Computed values

## monoclinic HfO2 (P21/c), interstitial Co, charge +1, spin 1, about Ci symmetry, nucleus: Hf with 7 O at 2.03 to 2.27 Å, 4.7 Å from the atom with the most spin, mean of 2 alike
PBEsol on HSE06 geometries results
net spin on the atom (in its Voronoi cell): 0.003 electrons

## zinc-blende SiGe, interstitial Fe, an ordered alloy, charge +1, spin 3/2, about C3v symmetry, nucleus: Ge with 4 Si at 2.40 to 2.47 Å and 1 Fe at 2.78 Å, 2.78 Å from the atom with the most spin, mean of 3 alike
PBEsol on HSE06 geometries results
net spin on the atom (in its Voronoi cell): 0.009 electrons

## hexagonal La2O3 (P-3m1), Al on La's site, charge -1, spin 1/2, about Cs symmetry, nucleus: La with 7 O at 2.35 to 2.70 Å, 6.81 Å from the atom with the most spin
HSE06 results
remark: the cell is far too small for this state
net spin on the atom (in its Voronoi cell): 0.003 electrons
net d spin on the atom (in its PAW sphere): 0.002 electrons
net f spin on the atom (in its PAW sphere): 0.001 electrons

## α-quartz silica, interstitial N, charge -2, spin 1/2, about C1 symmetry, nucleus: Si with 4 O at 1.68 to 1.74 Å and 1 N at 1.76 Å, 1.76 Å from the atom with the most spin
DD-PBE0 on HSE06 geometries results
remark: this charge is never the stable one
net spin on the atom (in its Voronoi cell): -0.005 electrons

## beta-Si3N4 (P63/m), Hf on Si's site, charge -1, spin 1/2, about Cs symmetry, nucleus: Si with 4 N at 1.67 to 1.74 Å, 3.24 Å from the atom with the most spin
PBEsol on HSE06 geometries results
net spin on the atom (in its Voronoi cell): 0.004 electrons

## 4H-silicon carbide, F atom occupying a C lattice site adjacent to interstitial O, 4H polytype, charge 0, spin 1/2, on the quasi-cubic site of C, about Cs symmetry, nucleus: Si with 4 C at 1.88 to 1.92 Å, 2.85 Å from the atom with the most spin, mean of 2 alike
DD-PBE0 on HSE06 geometries results
remark: probably depends on the cell's size
net spin on the atom (in its Voronoi cell): 0.046 electrons

## diamond cubic Si (Fd-3m), Sn on Si's site next to interstitial C, charge -1, spin 1/2, about Cs symmetry, nucleus: Si with 1 C at 1.76 Å and 2 Si at 2.29 Å, with the most spin
HSE06 results
remark: probably depends on the cell's size
net spin on the atom (in its Voronoi cell): 0.331 electrons
net s spin on the atom (in its PAW sphere): 0.018 electrons
net p spin on the atom (in its PAW sphere): 0.109 electrons
net d spin on the atom (in its PAW sphere): 0.002 electrons

## HZO (Pc), N atom occupying an O lattice site adjacent to a vacant O site, polar orthorhombic phase, Hf and Zr in alternate (001) planes, charge 0, spin 1/2, on the O site with 1 Hf and 2 Zr at a mean 2.11 Å and the O site with 2 Hf and 2 Zr at a mean 2.19 Å, about C1 symmetry, nucleus: Hf with 6 O at 2.06 to 2.27 Å and 1 N at 2.15 Å, 6.1 Å from the atom with the most spin
r2SCAN on HSE06 geometries results
net spin on the atom (in its Voronoi cell): 0.011 electrons

## sinoite (disilicon dinitride oxide), vacant O site, charge -1, spin 1/2, about C1 symmetry, nucleus: Si with 1 O at 1.64 Å and 3 N at 1.72 to 1.74 Å, 3.18 Å from the atom with the most spin
r2SCAN on HSE06 geometries results
net spin on the atom (in its Voronoi cell): 0.014 electrons

## wurtzite gallium nitride (P63mc), As atom occupying a N lattice site, charge +1, spin 1/2, about C1 symmetry, nucleus: N with 4 Ga at 1.93 to 1.97 Å, 3.2 Å from the atom with the most spin
r2SCAN on HSE06 geometries results
net spin on the atom (in its Voronoi cell): 0.087 electrons

## HfSiO4 (I41/amd), vacancy of Hf next to interstitial H, charge 0, spin 1/2, about C1 symmetry, nucleus: Hf with 8 O at 2.11 to 2.27 Å, 4.17 Å from the atom with the most spin
PBEsol on HSE06 geometries results
remark: this charge is never the stable one
net spin on the atom (in its Voronoi cell): 0.000 electrons

## IGZO (P2/m), Si atom occupying a Ga lattice site adjacent to a vacant Ga site, Ga and Zn ordered in rows, charge -1, spin 1/2, about C1 symmetry, nucleus: O with 2 Ga at 1.89 to 2.20 Å and 2 Zn at 1.98 to 1.99 Å, 2.55 Å from the atom with the most spin
r2SCAN on HSE06 geometries results
remark: this charge is never the stable one
net spin on the atom (in its Voronoi cell): 0.093 electrons

## ZB gallium arsenide, native As interstitial, charge 0, spin 1/2, about Cs symmetry, nucleus: As with 4 Ga at 2.43 to 2.48 Å, 4.63 Å from the atom with the most spin, mean of 2 alike
DD-PBE0 on HSE06 geometries results
net spin on the atom (in its Voronoi cell): 0.036 electrons

## rutile SnO2 (P42/mnm), C on O's site, charge -1, spin 1/2, about C2v symmetry, nucleus: Sn with 5 O at 2.06 to 2.12 Å and 1 C at 2.08 Å, 2.08 Å from the atom with the most spin, mean of 3 alike
HSE06 results
net spin on the atom (in its Voronoi cell): 0.002 electrons
net s spin on the atom (in its PAW sphere): -0.013 electrons
net p spin on the atom (in its PAW sphere): -0.004 electrons
net d spin on the atom (in its PAW sphere): 0.009 electrons
net f spin on the atom (in its PAW sphere): 0.006 electrons

## beta-gallium oxide (C2/m), Ni atom occupying a Ga lattice site, charge -1, spin 1, on the Ga site with 6 O at a mean 2.00 Å, about Cs symmetry, nucleus: Ni with 6 O at 2.01 to 2.14 Å, part of the defect and with the most spin
HSE06 results
net spin on the atom (in its Voronoi cell): 1.746 electrons
net s spin on the atom (in its PAW sphere): 0.003 electrons
net p spin on the atom (in its PAW sphere): 0.001 electrons
net d spin on the atom (in its PAW sphere): 1.730 electrons

## sapphire (alumina), Fe atom occupying an Al lattice site, charge -1, spin 2, about C1 symmetry, nucleus: Fe with 6 O at 1.95 to 2.16 Å, part of the defect and with the most spin
DD-PBE0 on HSE06 geometries results
net spin on the atom (in its Voronoi cell): 3.686 electrons